Simulation summary

Within r2SCAN+SOC, a neutral vacant antimony site in Sb2 Se1 Sn4 Te1 (Fmm2) (32-atom host supercell) is found to have a density of states within about 0.4 eV of the Fermi level of 0.364 states/eV per atom.

Within GGA-PBEsol, a neutral Pd-on-In antisite in SrPd2InSi (P4/nmm) (30-atom cell) is found to have a density of states within about 0.4 eV of the Fermi level of 0.517 states/eV per atom.

Substitutional phosphorus on the silicon site in C4 Si1 Ta1 Zr2 (P3m1) (1-in-4 replacement) was studied in r²SCAN, where its density of states within about 0.4 eV of the Fermi level equals 0.339 states/eV per atom.

Within DFT-LDA, a neutral Sb-on-In antisite (site 6 of 6) in In6GaSb7 (P1) (28-atom cell, from the pure elements) (remark: doubtful: it includes the strain energy of another functional's geometry) is found to have a formation energy of 1.36 eV.

Within r²SCAN, a neutral P-on-Al antisite (site 2 of 4) in Al4N3P (Pm) (32-atom cell) is found to have a mean outward shift of the defect site's first shell of neighbours of 0.195 Å and a largest shift of a host atom of 0.621 Å.

Within PBEsol+DMFT, Cu1 Ni1 (R3̄m) is found to have a largest lasting moment of a d shell in the paramagnet of 0.308 μB and a largest instantaneous moment of a d shell of 1.029 μB.

the Hg1 S3 Zn2 (110) surface (Cmc2₁) (7.6 Å thick film) was studied in r²SCAN, where its theoretical smallest direct gap equals 2.202 eV.

Within HISS, the Hg4 Pb1 Se5 (100) surface (Imm2) (4.4 Å thick film) is found to have a theoretical smallest direct gap of 2.619 eV.

the Ba2 Cd1 O2 S2 Zn1 (112̄0) surface (P3m1) (10.2 Å thick film) was studied in HISS, where its theoretical band gap equals 3.85 eV.

Within DFT-LDA, C3 Ga1 Ge8 Sn6 (P1) (distant dopant pair) is found to have a density of states within about 0.4 eV of the Fermi level of 0.120 states/eV per atom.

Within SCAN+rVV10, a neutral vacant aluminum site (next to 5 Al, 4 Co and 1 Sc) in Al8 Co4 Sc1 (I4/mmm) (26-atom host supercell) is found to have a density of states within about 0.4 eV of the Fermi level of 0.648 states/eV per atom.

Within HSE, a neutral Mo vacancy (next to 5 Ge and 5 Si) in Mo3Ge4Si2 (C2/m) (27-atom cell, from the pure elements) (remark: doubtful: it includes the strain energy of another functional's geometry) is found to have a formation energy of 3.53 eV.

Within BEEF-vdW, the Co4 P2 Zr1 (001) surface (P4₂/mnm) (8.7 Å thick film) (remark: doubtful: it includes the strain energy of another functional's geometry) is found to have a surface energy of 2.35 J/m2.

Ba2Mg4Sn3Ge (P-4m2) was studied in r²SCAN, where its lattice constant a equals 4.850 Å and its lattice constant c equals 12.04 Å.

Within HISS, the Ag8 Au2 In1 (001) surface (C2/m) (18.7 Å thick film) is found to have a work function of 4.18 eV.

Ce1 Os1 Si3 (I4mm) was studied in r²SCAN, where its lattice constant a equals 4.194 Å, its lattice constant c equals 9.980 Å, its density equals 7.843 g/cm³, its mean distance to the nearest neighbour equals 2.489 Å and its shortest distance between two atoms equals 2.334 Å.

Within MACE-MPA-0 (machine-learned potential), a neutral indium interstitial in Ba3 Ge2 In4 (C2/m) (vs. pure elements, 27 atoms/cell) is found to have a formation energy of 0.82 eV.

The (100) surface of Hf3CoGe2 (Pnma) (15.8 Å film) was studied in DFT-LDA (remark: doubtful: it includes the strain energy of another functional's geometry), where its surface energy equals 1.98 J/m2.

Substitutional copper on the nickel site (11-fold site) in Mn1 Ni5 P1 (P4/mmm) (1-in-20 replacement) was studied in BEEF-vdW (remark: doubtful: it includes the strain energy of another functional's geometry), where its substitution energy equals 0.55 eV.

Within LAK, a neutral vacant gallium site (site 2 of 2) in Al4 As8 Ga3 In1 (C2) (vs. pure elements, 32 atoms/cell) (remark: doubtful: it includes the strain energy of another functional's geometry) is found to have a formation energy of 3.73 eV.

A neutral vacant cobalt site (next to 8 Co, 1 Mo and 3 Ta) in Co9 Mo1 Ta2 (P3̄m1) (36-atom host supercell) was studied in r²SCAN, where its density of states within about 0.4 eV of the Fermi level equals 0.801 states/eV per atom.

Al2 C2 Hf3 Zr3 (Cm) was studied in r²SCAN, where its formation energy equals -0.71 eV/atom.

Within r²SCAN, Sc5Co2Ag (Fmmm) is found to have a density of states within about 0.4 eV of the Fermi level of 0.946 states/eV per atom.

the Ag1 In5 Sb1 (100) surface (I4mm) (4.9 Å thick film) was studied in GGA-PBEsol (remark: doubtful: the cell's symmetry or starting geometry may have kept it from a lower structure), where its surface energy equals 0.52 J/m2.